Calculated properties

crystal & system & functional & remark & lg(k/s⁻¹) for the reaction starting from the adsorbed state, 250 °C & common logarithm of the rate coefficient for the reverse process (per second) at 250 °C & log10(r$_{fwd}$ / s⁻¹) per site at 250 °C, reverse reaction neglected \\
\hline
W(110)-(2×1)-O (0.5 ML, threefold hollow sites) & reaction Ru(tmm)(CO)3 → Ru(tmm)(CO)2* + CO* (Ru(tmm)(CO)3 = tricarbonyl(trimethylenemethane)ruthenium) at a full inhibitor layer of (dimethylamino)trimethylsilane (bound by SiMe3(NMe2) → SiC3H9* + C2H6N*; 1.2 per nm²), less one molecule per cell,, 1.70 nm² cell, gas at 10 Pa & transition-state theory on rev-vdW-DF2//r2SCAN+rVV10 & not checked against measurements; from a constrained structure, not a true saddle; other bonds change too; the top may be a constrained point on the way into the layer; with estimated vibrations & 6.6 & 10.4 & -1.5 \\